Compound, Symmetry, Case, Theory, Result
orthorhombic Ba2 Nb1 O6 Sc1, Amm2, -4.5% equibiaxial strain in (010), DFT-PBEsol, maximum first-shell bond length around barium 3.006 Å; perpendicular strain ε⊥ along the (010) normal 3.009 %
orthorhombic ordered Ba0.5Ca0.5ZnSn, Imm2, -, DFT-r2SCAN, maximum first-shell bond length around barium 3.570 Å
orthorhombic barium metasilicate, -, -2.4% equibiaxial strain in (001), DFT-r2SCAN, maximum first-shell bond length around barium 3.004 Å; perpendicular strain ε⊥ along the (001) normal 2.297 %
orthorhombic Ba1 Ge2 Ru2, Fddd, pressurized to 1.5 GPa, DFT-r2SCAN, maximum first-shell bond length around barium 3.709 Å; volumetric strain -1.435 %
triclinic Ba1 La1 Nb1 O6 Zn1, P1, uniaxially strained by -3% along [001], DFT-PBEsol, maximum first-shell bond length around barium 3.173 Å; mean strain normal to the load axis 1.122 %
orthorhombic BaCuO2 (barium cuprate), Cmmm, -, DFT-r2SCAN, maximum first-shell bond length around barium 2.883 Å
monoclinic barium bismuthate, C2/m, +1.5% equibiaxial strain in (001), DFT-r2SCAN, maximum first-shell bond length around barium 2.860 Å; perpendicular strain ε⊥ along the (001) normal -1.360 %
orthorhombic Ba1 Cu3 O4, Cmmm, uniaxially strained by +0.75% along [001], DFT-r2SCAN, maximum first-shell bond length around barium 2.815 Å; mean strain normal to the load axis -0.066 %
orthorhombic BaNb2O6 (barium metaniobate), Pmma, +1.2% equibiaxial strain in (001), DFT-r2SCAN, maximum first-shell bond length around barium 2.882 Å; perpendicular strain ε⊥ along the (001) normal -0.834 %
monoclinic ordered Ba1.5Sr0.5MgSi2O7, Cm, uniaxially strained by +3% along [010], DFT-HSE06, maximum first-shell bond length around barium 2.967 Å; mean strain normal to the load axis -0.806 %
orthorhombic Ba1 Co1 O2, Cmme, -1.5% equibiaxial strain in (010), DFT-PBEsol, maximum first-shell bond length around barium 3.254 Å; perpendicular strain ε⊥ along the (010) normal 1.024 %
orthorhombic barium disilicide, -, pressurized to 2 GPa, DFT-r2SCAN, maximum first-shell bond length around barium 3.733 Å; volumetric strain -5.143 %
monoclinic Ba1 Ge3 Te4, Pm, +1.5% equibiaxial strain in (100), DFT-r2SCAN, maximum first-shell bond length around barium 3.747 Å; perpendicular strain ε⊥ along the (100) normal -1.957 %
monoclinic Ag1 Ba1 Sc1 Se3, P21/m, +0.8% equibiaxial strain in (001), DFT-r2SCAN, maximum first-shell bond length around barium 3.421 Å; perpendicular strain ε⊥ along the (001) normal -0.628 %
monoclinic Ba1 Cu2 In1 S1 Se3, Cm, uniaxially strained by -3% along [010], DFT-r2SCAN, maximum first-shell bond length around barium 3.452 Å; mean strain normal to the load axis 1.348 %
orthorhombic Ba1 Fe1 P2 Pt1, F222, uniaxially strained by -3% along [110], DFT-PBEsol, maximum first-shell bond length around barium 4.448 Å; mean strain normal to the load axis 0.285 %
BaSr2CaS4, Cmmm, -2% biaxial strain in the (001) plane, DFT-HSE06, maximum first-shell bond length around barium 3.116 Å; perpendicular strain ε⊥ along the (001) normal 1.416 %
orthorhombic Ba1 Ca1 Pb1, Pnma, pressurized to 4 GPa, DFT-r2SCAN, maximum first-shell bond length around barium 4.465 Å; volumetric strain -10.75 %
orthorhombic Ba1 Pd1 S2, Cmcm, -, DFT-HSE06, maximum first-shell bond length around barium 3.434 Å
orthorhombic Ba3 Sn5, Cmcm, +1% equibiaxial strain in (001), DFT-r2SCAN, maximum first-shell bond length around barium 3.979 Å; perpendicular strain ε⊥ along the (001) normal -0.483 %
Ba2SnTe3, C2/c, +1.5% biaxial strain in the (001) plane, DFT-HSE06, maximum first-shell bond length around barium 3.538 Å; perpendicular strain ε⊥ along the (001) normal -0.923 %
orthorhombic Ba2 O9 Sr1 Ti3, Amm2, -1.5% equibiaxial strain in (010), DFT-PBEsol, maximum first-shell bond length around barium 2.877 Å; perpendicular strain ε⊥ along the (010) normal 0.762 %
orthorhombic ordered Ba0.5Ca0.5RuO3, Pmn21, pressurized to 2.5 GPa, DFT-r2SCAN, maximum first-shell bond length around barium 3.007 Å; volumetric strain -1.286 %